Computed values

Crystal & Space group & Case & Theory & Remark & Result \\
\hline
RbNbS3 & Amm2 & - & SevenNet-l3i5 (machine-learned potential) & - & volume per atom 25.3 A^3/atom \\
B1 GeC & - & biaxially strained by +1.5% in the (001) plane & PBEsol & - & volume per atom 10.4 A^3/atom \\
ordered SnGe0.5Si0.5O3 & R3 & - & SevenNet-l3i5 (machine-learned potential) & - & lowest zone-center optical phonon frequency (negative if imaginary) 104.3 1/cm \\
HfTi3O8 & Cmmm & -0.5% biaxial strain in the (001) plane & PBEsol & - & maximum first-shell bond length around titanium 2.000 Å; strain along the (001) plane normal 0.329 % \\
Mn6ZnInC2 & P4/mmm & - & WC & - & theoretical band gap 0.00 eV \\
Mn2SnMoO7 & Cm & -2% biaxial strain in the (001) plane & LDA & doubtful: the gap is so narrow that the bands may be inverted & electron band mass 1.57 m_e \\
W6AlSiC4 & P-6m2 & - & LDA & - & electronic DOS in a window of about ±0.4 eV centered on the Fermi energy 0.614 states/eV per atom \\
BaGe & Cmcm & uniaxial strain ∥ [100]: +2%, transverse dimensions constant & PBE+D3(BJ) & - & electronic DOS in a window of about ±0.2 eV centered on the Fermi energy 0.323 states/eV per atom; Fermi velocity averaged over the Fermi surface 3.882 10⁵ m/s \\
SnSi4Ge5 & I-4 & - & LDA & - & lowest zone-center optical phonon frequency (negative if imaginary) 100.7 1/cm \\
W2MoSi6 & C2/m & - & MACE-MPA-0 (machine-learned potential) & - & G_VRH 192.8 GPa; Hill-averaged Young's modulus 473.3 GPa; Poisson's ratio (Hill) 0.227; longitudinal sound velocity vl (polycrystalline) 7.960 km/s; transverse acoustic velocity vT in polycrystalline form 4.729 km/s; Debye temperature from elastic constants 654.3 K \\
TiPtSe2Te2 & - & 2D form, uniaxially strained by +4% along a shortest lattice vector & r2SCAN & doubtful & ionization potential (IP) 4.67 eV \\
RuNiSi4 & P4/mmm & biaxially strained by +1.5% in the (110) plane & PBE & - & strain along the (110) plane normal -1.982 % \\